Calculated properties

Formula, Symmetry, Functional, Calculated band gap [eV], measured
C14H10MnN6Ni, C2/m, hybrid DFT (HSE06), 3.49, -
IrKS2, R-3m, DFT (r2SCAN), 1.51, -
Mn4CrTi3, P4/mmm, DFT (r2SCAN), 0.00, -
BaFeP2O8, C2/m, hybrid DFT (HSE06), 0.00, -
InSbSe3, Cmc21, hybrid DFT (HSE06), 0.67, "InSbSe3 (α, orthorhombic): band gap = 1.1 eV"
Be2PbCs2Se4, C2/m, hybrid DFT (HSE06), 1.78, -
RuCoAgF6, P-31c, hybrid DFT (HSE06), 2.71, -
InY2Na3O6, C2/m, hybrid DFT (HSE06), 4.76, -